First-principles data

K2Mn3(AsO4)3 [C2/c] was studied in r²SCAN+U, where its volume per atom equals 13.0 Å³/atom.
Within DFT (r2SCAN), Au4Y3Ge4 [Immm] is found to have a λ_dip (reflectance) of 690 nm and a reflectivity at the dip of 48 %.
Ga4Co2Sc3 [C2/m] was studied in DFT (r2SCAN), where its G-modulus equals 53.0 GPa, its tensile modulus equals 133 GPa, its Poisson's ratio equals 0.26, its density equals 5.80 g/cm3, its incompressibility K equals 89.9 GPa and its AU equals 0.76.
ThCr2Si2-type Ni2LaAs2 was studied in DFT (r2SCAN), where its CIE L* equals 71, its CIELAB a* equals 9, its CIELAB b* equals -2 and its C* (CIELAB color) equals 9.
Within r²SCAN+U+rVV10 shifted to the HSE06 gap, TiNaRb2Cl6 [Immm] is found to have a na(589 nm) of 1.75, a nb(589 nm) of 1.74 and a refractive index nc at 589 nm of 1.73.
PaAc3Rb3Se8 [R-3m] was studied in hybrid DFT (HSE06), where its computed min. direct gap equals 2.22 eV.
Within DFT (r2SCAN), YbGa2 [P63/mmc] is found to have a real part of the relative permittivity at 633 nm of 24 and an imaginary permittivity ε″ at 633 nm of 45.
C12H10F3N3O [P-1] was studied in r²SCAN+rVV10, where its nitrogen 2p occupation number per atom equals 3.5, its occupied N 2p band centre relative to the VBM equals -4.01 eV, its fluorine 2p occupation number per atom equals 5.2 and its occupied F 2p band centre relative to the VBM equals -5.98 eV.
AlHfY [P4/nmm] was studied in DFT (r2SCAN), where its total magnetic moment per atom equals 0.00 μ_B/atom.
CoTaZr [Fmmm] was studied in DFT (r2SCAN), where its computed SOC-corrected band gap equals 0.00 eV.
SnMn7N2 [P4/mmm] was studied in DFT (r2SCAN), where its G-modulus equals 65.7 GPa, its tensile modulus equals 162 GPa, its Poisson's ratio equals 0.24, its density equals 6.71 g/cm3, its incompressibility K equals 102 GPa and its AU equals 0.07.
AgY2LiTe4 [P2/m] was studied in hybrid DFT (HSE06), where its computed min. direct gap equals 1.74 eV, its computed SOC-corrected band gap equals 1.28 eV and its computed smallest same-k valence-to-conduction gap with SOC equals 1.45 eV.